First-principles data

| Crystal | Symmetry | Case | Theory | Remark | Result | measured |
|---|---|---|---|---|---|---|
| Ru5Nb2 | R-3m, no. 166 | with the lattice vectors of Mo2Ru5 | DFT-PBEsol | - | mean density of states in a window of roughly ±0.2 eV centred on E_F 1.198 states/eV per atom | - |
| AlHg7 | Fm-3m, no. 225 | with the lattice vectors of Au7Al | DFT-r2SCAN | doubtful | mean density of states in a window of roughly ±0.2 eV centred on E_F 0.247 states/eV per atom | - |
| Ag7Cu | Pmmm | - | DFT-r2SCAN | - | mean density of states in a window of roughly ±0.2 eV centred on E_F 0.256 states/eV per atom; total energy with respect to the P4/mmm structure 13.51 meV per atom | - |
| Ag5Pd4 | C2/m, no. 12 | - | DFT-PBEsol | - | mean density of states in a window of roughly ±0.2 eV centred on E_F 0.364 states/eV per atom | - |
| ZnRu4Hf3 | R-3m, no. 166 | (0001) plane strained biaxially by +2% | DFT-PBEsol | - | mean density of states in a window of roughly ±0.2 eV centred on E_F 0.471 states/eV per atom; E_strain 13.44 meV per atom; average in-plane stress (σ_xx + σ_yy)/2 (tensile > 0) 6.798 GPa | - |
| Ni6MnMo | P-6m2, no. 187 | - | DFT-HSE06 | doubtful: the cell isn't fully relaxed | mean density of states in a window of roughly ±0.2 eV centred on E_F 0.397 states/eV per atom; spin polarization around the Fermi energy -8.78 %; maximum site-projected spin moment 4.158 μB | - |
| NiCo4Pd3 | Pm, no. 6 | - | SOGGA | - | mean density of states in a window of roughly ±0.2 eV centred on E_F 1.062 states/eV per atom; spin polarization around the Fermi energy -72.34 %; maximum site-projected spin moment 1.885 μB | - |
| Zr3Ga4 | Immm | - | DFT-r2SCAN | - | mean density of states in a window of roughly ±0.2 eV centred on E_F 0.416 states/eV per atom | - |
| Mn3FeNi4 | P4/mmm | - | rVV10 | - | mean density of states in a window of roughly ±0.2 eV centred on E_F 0.763 states/eV per atom; spin polarization around the Fermi energy -51.60 %; G_VRH 62.04 GPa; isotropic Young's modulus in the Voigt–Reuss–Hill (VRH) scheme 165.0 GPa; C11 242.8 GPa; C12 80.63 GPa | - |
| hexagonal FeGe | P6/mmm | - | DFT-PBEsol | - | mean density of states in a window of roughly ±0.2 eV centred on E_F 0.806 states/eV per atom; spin polarization around the Fermi energy -57.42 %; maximum site-projected spin moment 1.348 μB | ordered moment = 1.67 μB (hexagonal, for Fe, 4.2 K) |
| BiLu2O2 | I4/mmm, no. 139 | pressure: 8 GPa | WC | - | mean density of states in a window of roughly ±0.2 eV centred on E_F 0.107 states/eV per atom | - |
| TiSnTaSe6 | P3m1 | - | DFT-r2SCAN | - | mean density of states in a window of roughly ±0.2 eV centred on E_F 0.329 states/eV per atom | - |
| Sc4AsSe3 | I4/mmm, no. 139 | - | DFT-r2SCAN | - | mean density of states in a window of roughly ±0.2 eV centred on E_F 0.485 states/eV per atom; G_VRH 51.14 GPa; isotropic Young's modulus in the Voigt–Reuss–Hill (VRH) scheme 128.3 GPa; C11 208.2 GPa; C12 31.81 GPa; C13 31.27 GPa | - |
| CaCu4In | F-43m | - | WC | - | mean density of states in a window of roughly ±0.2 eV centred on E_F 0.460 states/eV per atom | - |
| Al2RhNi | Imm2, no. 44 | - | r2SCAN+rVV10 | - | mean density of states in a window of roughly ±0.2 eV centred on E_F 0.536 states/eV per atom; average v_F 4.455 10⁵ m/s | - |
| MgTaRuCu | F-43m | - | DFT (LDA) | - | mean density of states in a window of roughly ±0.2 eV centred on E_F 0.655 states/eV per atom; average v_F 3.948 10⁵ m/s | - |
| AlAuSc | P-62m, no. 189 | with the lattice vectors of ScAuIn | r2SCAN+SOC | - | mean density of states in a window of roughly ±0.2 eV centred on E_F 0.292 states/eV per atom | - |
| KNbS3 | Pm-3m | - | vdW-DF3-opt2 | - | mean density of states in a window of roughly ±0.2 eV centred on E_F 0.420 states/eV per atom | - |
| Ag4In3 | I4mm | - | DFT-PBEsol | doubtful | mean density of states in a window of roughly ±0.2 eV centred on E_F 0.347 states/eV per atom | - |
| Cd2Hg2S3Te | P4mm, no. 99 | - | DFT-PBEsol | - | mean density of states in a window of roughly ±0.2 eV centred on E_F 0.179 states/eV per atom | - |
| Zr2Si3C5 | I-4m2, no. 119 | - | SCAN | - | mean density of states in a window of roughly ±0.2 eV centred on E_F 0.082 states/eV per atom | - |
| BiTiO3 | R-3c, no. 167 | - | DFT-r2SCAN | - | mean density of states in a window of roughly ±0.2 eV centred on E_F 0.389 states/eV per atom | - |
| Ni2Ge | P-62m | - | DFT-PBEsol | - | mean density of states in a window of roughly ±0.2 eV centred on E_F 0.353 states/eV per atom | - |
| NbTa5 | P-3m1, no. 164 | - | DFT-r2SCAN | doubtful | mean density of states in a window of roughly ±0.2 eV centred on E_F 1.212 states/eV per atom | - |
| Ni7Ge | P-6m2, no. 187 | - | r2SCAN-L | - | mean density of states in a window of roughly ±0.2 eV centred on E_F 1.449 states/eV per atom; spin polarization around the Fermi energy -65.19 %; maximum site-projected spin moment 0.602 μB | - |
| PdKF6 | R-3m, no. 166 | uniaxial [1-100] strain of -3.6% | DFT-PBEsol | - | mean density of states in a window of roughly ±0.2 eV centred on E_F 1.113 states/eV per atom; E_strain 2.662 meV per atom; axial stress under uniaxial loading (tensile positive) -1.533 GPa | - |
| PtIrBa2Se6 | Fm-3m, no. 225 | pressure: 2 GPa | DFT (LDA) | - | mean density of states in a window of roughly ±0.2 eV centred on E_F 1.083 states/eV per atom | - |
| SnZnS | Cmcm, no. 63 | pressure: 1 GPa | rev-vdW-DF2 | - | mean density of states in a window of roughly ±0.2 eV centred on E_F 0.254 states/eV per atom | - |
| Zr3Hf3GeSi2 | P-62m, no. 189 | (11-20) plane strained biaxially by +0.5% | mBEEF | doubtful | mean density of states in a window of roughly ±0.2 eV centred on E_F 0.555 states/eV per atom | - |
| Ta2Mn3Al | P4/mmm | - | DFT-PBEsol | - | mean density of states in a window of roughly ±0.2 eV centred on E_F 0.923 states/eV per atom; spin polarization around the Fermi energy -76.68 %; maximum site-projected spin moment 0.859 μB | - |
| NiCoZr2 | Amm2, no. 38 | uniaxial [001] strain of -2% | vdW-DF3-opt1 | - | mean density of states in a window of roughly ±0.2 eV centred on E_F 0.851 states/eV per atom; average v_F 3.074 10⁵ m/s | - |
| TiZrCN | P4mm | - | DFT-HSE06 | - | mean density of states in a window of roughly ±0.2 eV centred on E_F 0.174 states/eV per atom | - |